Calculated properties

crystal; space group; theory; remark; mixing enthalpy with respect to P4/mmm BaPd₂As₂ and P4/mmm BaPd₂Bi₂ [meV atom⁻¹]
BiPd₂BaAs; P4mm; rVV10; doubtful: it includes the strain energy of another functional's geometry; -4.864